We ran PBEsol ΔSCF on r2SCAN geometries on Bi on Ge's site next to P on Ge's site in diamond-cubic Ge (Fd-3m) (at the measured lattice, charge 0, atom: Bi with 3 Ge at 2.71 Å and 1 P at 3.26 Å, part of the defect) (remark: such values missed their lab check, which had only other elements; one k-point can split like atoms by about 0.3 eV; the frozen core may make Bi's shifts too large) and found that its Bi 4f binding energy minus that of bismuth substituting for germanium in charge state +1 is -0.67 eV.